Simulation summary

Within MACE-MPA-0 (machine-learned potential), hexagonal Ti$_2$CuAl$_3$ (P$\bar{6}$m2, hexagonal) is found to have an average volume per atom of 15.1 Å^3/atom.
orthorhombic La$_2$Co$_2$NiPt (Pmna, orthorhombic) ((2,2) superlattice) was studied in DFT (PBEsol), where its average distance from Pt to its 3 nearest neighbors equals 2.473 angstrom.
Hf3Zr3Ru4Ir2 (Pmma) (2 + 2 superlattice) was studied in SevenNet-0 (machine-learned potential), where its bulk modulus B equals 189 GPa.
Within HSE06 hybrid DFT, Ti6SnPb (P-3) (3 + 3 superlattice) is found to have a DOS near E$_F$ (about ±0.4 eV) of 0.938 states/eV per atom.